r2SCAN+rVV10 run on Ta4SnAs5 (space group Cm, monoclinic) finished: mass density = 11.21 g/cc, decomposition energy ΔE_d (compound minus competing phases) = 93 meV per atom, cohesive energy E_c = 5.69 eV per atom, N(E_F) = 0.36 per eV per atom
r2SCAN+rVV10 run on CuTaF8 (space group C2221, orthorhombic) finished: mass density = 4.95 g/cc, decomposition energy ΔE_d (compound minus competing phases) = 23 meV per atom, cohesive energy E_c = 4.71 eV per atom
r2SCAN+rVV10 run on MoSe4 (space group P21, monoclinic) finished: mass density = 5.06 g/cc, decomposition energy ΔE_d (compound minus competing phases) = 45 meV per atom, cohesive energy E_c = 3.77 eV per atom
r2SCAN+rVV10 run on AgCu2PO4 (space group Cmcm, orthorhombic) finished: mass density = 6.05 g/cc, decomposition energy ΔE_d (compound minus competing phases) = 68 meV per atom, cohesive energy E_c = 4.61 eV per atom
r2SCAN meta-GGA run on Sr3Sc2O5Se (space group P4/mmm, tetragonal) finished: mass density = 4.65 g/cc, decomposition energy ΔE_d (compound minus competing phases) = 27 meV per atom, cohesive energy E_c = 6.01 eV per atom
r2SCAN meta-GGA run on NiPd2Se (space group Cmcm, orthorhombic) finished: mass density = 9.73 g/cc, decomposition energy ΔE_d (compound minus competing phases) = 83 meV per atom, cohesive energy E_c = 3.97 eV per atom, N(E_F) = 0.47 per eV per atom
r2SCAN+rVV10 run on Ag5S3 (space group I4/m), no spin finished: mass density = 6.60 g/cc, cohesive energy E_c = 3.17 eV per atom, N(E_F) = 0.011 per eV per atom
r2SCAN meta-GGA run on SrCoSb2S5 (space group P21/c, monoclinic) finished: mass density = 4.16 g/cc, decomposition energy ΔE_d (compound minus competing phases) = 61 meV per atom, cohesive energy E_c = 3.73 eV per atom
r2SCAN+rVV10 run on TiMo2Te4 (space group C2/m, monoclinic) finished: mass density = 7.53 g/cc, decomposition energy ΔE_d (compound minus competing phases) = 152 meV per atom, cohesive energy E_c = 4.20 eV per atom, N(E_F) = 0.07 per eV per atom
r2SCAN meta-GGA run on Mn5AgGe4 (space group Amm2, orthorhombic) finished: mass density = 6.74 g/cc, decomposition energy ΔE_d (compound minus competing phases) = 61 meV per atom, cohesive energy E_c = 3.55 eV per atom, N(E_F) = 0.46 per eV per atom
r2SCAN+rVV10 run on ordered LiIn0.5Al0.5Te2 (space group I-4, tetragonal) finished: mass density = 4.44 g/cc, decomposition energy ΔE_d (compound minus competing phases) = -1 meV per atom, cohesive energy E_c = 3.24 eV per atom
r2SCAN+U run on NiIn2O4 (space group Imma) finished: mass density = 6.71 g/cc, decomposition energy ΔE_d (compound minus competing phases) = 47 meV per atom
r2SCAN+rVV10 run on BiCu4O3 (space group P-1) finished: mass density = 8.08 g/cc, decomposition energy ΔE_d (compound minus competing phases) = 114 meV per atom, cohesive energy E_c = 4.07 eV per atom, N(E_F) = 0.08 per eV per atom
r2SCAN meta-GGA run on La3Y2Si5 (space group Cmcm) finished: mass density = 5.03 g/cc, decomposition energy ΔE_d (compound minus competing phases) = 30 meV per atom, cohesive energy E_c = 5.15 eV per atom, N(E_F) = 0.47 per eV per atom
r2SCAN+rVV10 run on Fe2PdS4 (space group R-3m) finished: mass density = 5.06 g/cc, decomposition energy ΔE_d (compound minus competing phases) = 206 meV per atom, cohesive energy E_c = 4.13 eV per atom, N(E_F) = 0.36 per eV per atom
r2SCAN meta-GGA run on Li2CaNiS3 (space group R3m, rhombohedral) finished: mass density = 2.93 g/cc, decomposition energy ΔE_d (compound minus competing phases) = 98 meV per atom, cohesive energy E_c = 4.07 eV per atom
r2SCAN+rVV10 run on Hf3MoAs6 (space group Pm) finished: mass density = 9.72 g/cc, decomposition energy ΔE_d (compound minus competing phases) = 93 meV per atom, cohesive energy E_c = 5.18 eV per atom, N(E_F) = 0.28 per eV per atom
r2SCAN meta-GGA run on Nb8C (space group P21/m, monoclinic) finished: mass density = 8.32 g/cc, decomposition energy ΔE_d (compound minus competing phases) = 23 meV per atom, cohesive energy E_c = 6.74 eV per atom, N(E_F) = 1.03 per eV per atom
r2SCAN meta-GGA run on Li6LaAs3 (space group R3m, rhombohedral) finished: mass density = 3.57 g/cc, decomposition energy ΔE_d (compound minus competing phases) = 26 meV per atom, cohesive energy E_c = 3.21 eV per atom
r2SCAN+rVV10 run on NiCoMoS4 (space group Pmmn, orthorhombic) finished: mass density = 5.25 g/cc, decomposition energy ΔE_d (compound minus competing phases) = 45 meV per atom, cohesive energy E_c = 4.70 eV per atom, N(E_F) = 0.42 per eV per atom
r2SCAN+rVV10 run on Ti3PtP2 (space group P-4m2, tetragonal) finished: mass density = 7.57 g/cc, decomposition energy ΔE_d (compound minus competing phases) = 173 meV per atom, cohesive energy E_c = 5.72 eV per atom, N(E_F) = 0.65 per eV per atom
r2SCAN meta-GGA run on Ca2RhSi (space group P-1, triclinic) finished: mass density = 3.74 g/cc, decomposition energy ΔE_d (compound minus competing phases) = 37 meV per atom, cohesive energy E_c = 4.24 eV per atom, N(E_F) = 0.35 per eV per atom
r2SCAN meta-GGA run on InRuO3 (space group P63, hexagonal) finished: mass density = 7.54 g/cc, decomposition energy ΔE_d (compound minus competing phases) = 153 meV per atom, cohesive energy E_c = 4.75 eV per atom, N(E_F) = 0.09 per eV per atom
r2SCAN+rVV10 run on SbBr2Cl9 (space group P-1, triclinic) finished: mass density = 2.91 g/cc, decomposition energy ΔE_d (compound minus competing phases) = 23 meV per atom, cohesive energy E_c = 1.97 eV per atom